First-principles data

Within GGA-PBEsol, Ta₂WCN₂ (Amm2) is found to have a density of electronic states g(E) within roughly 0.2 eV on either side of the Fermi level of 0.058 states/eV per atom.